| formula | system | functional | remark | ground-state Zn partial charge from intrinsic atomic orbitals [e] |
|---|---|---|---|---|
| amorphous InGaZnO4 capped with amorphous SiO2 | Zn atom (bonded to 4 O at 1.91 to 2.10 Å; 2.7 Å from the defect's centre; 0.4 Å into the amorphous InGaZnO4 from the interface) at an O vacancy with added 2 H (charge +4; 0.8 Å into the amorphous SiO2 from the interface) in a stack | DFT-HSE06 | one small model of the interface; includes a wider rearrangement of the stack; the passivant doesn't stay bonded at the defect | 1.55 |
| amorphous HfO2 on amorphous InGaZnO4 | Zn atom (bonded to 5 O at 1.96 to 2.17 Å; 4.5 Å into the amorphous InGaZnO4 from the interface) in a stack | DFT-HSE06 | one small model of the interface | 1.54 |